First-principles data

Cu1 W2 (No. 164) by r²SCAN → density 16.20 g/cm³, mean distance to the nearest neighbour 2.596 Å, lattice constant a 4.434 Å, lattice constant c 2.596 Å, mean distance from the Cu site to its 14 nearest neighbours 2.855 Å
Ge4 Si3 Zr1 (No. 160) by PBEsol (remark: doubtful: the gap is so narrow that the bands may be crossed or inverted) → computed band gap 0.04 eV
In2Ga2Al3N7 (R3m) by r²SCAN → electron effective mass 0.20 m_e
Sr2MgH6 (P-3m1) by WC → volume 11.7 Å³/atom
Br2 Hf1 I4 Ru1 (No. 12) by r2SCAN+D3(BJ) → volume 33.8 Å³/atom
CoMn7 (Fm-3m) by PBEsol (remark: without LO-TO splitting) → highest zone-center phonon 295 cm-1
NbPdGa (I4mm) by AM05 → density of states within about 0.2 eV of the Fermi level 0.387 states/eV per atom, mean Fermi velocity 5.057 10⁵ m/s
L12 PtPd₃, -3% isotropic strain within the (001) plane by PBEsol (remark: without LO-TO splitting) → highest zone-center phonon 240 cm-1
Al4SeS3Cl4 (P3m1) by LDA → volume 22.6 Å³/atom
As3 Hf2 S1 (No. 99) by MACE-MPA-0 (machine-learned potential) → formation energy -0.88 eV/atom
Mo2 Ru1 Ti2 (No. 139) by HSEsol → density of states within about 0.2 eV of the Fermi level 0.409 states/eV per atom
Cu1 In1 Ir1 Zr1 (No. 216) by BEEF-vdW → density of states within about 0.2 eV of the Fermi level 0.740 states/eV per atom, mean Fermi velocity 3.592 10⁵ m/s, Drude plasma energy (mean over directions) 4.024 eV, resistivity times mean free path, ρλ (mean over directions) 12.24 10⁻¹⁶ Ω m²
Sr2PtZn (R3m) by MS1 → volume 33.3 Å³/atom
Ca1 Zn1 (No. 123), fixed EuZn cell by PBEsol → density of states within about 0.4 eV of the Fermi level 0.680 states/eV per atom, highest zone-centre vibration of the computed cell 174.1 cm⁻¹
zinc blende Si₀.₅Ge₀.₅, under uniaxial strain of +3.6% in the [001] direction, other dimensions fixed by PBEsol → computed smallest direct gap 1.115 eV
Ag4 In1 (No. 12) by PBEsol → formation energy -0.06 eV/atom